Within r2SCAN meta-GGA, rhombohedral Na2Li2SrP2 (R-3m) (remark: doubtful) is found to have a directional harmonic mean hole mass ⟨1/m_h*⟩⁻¹ of 0.484 m0.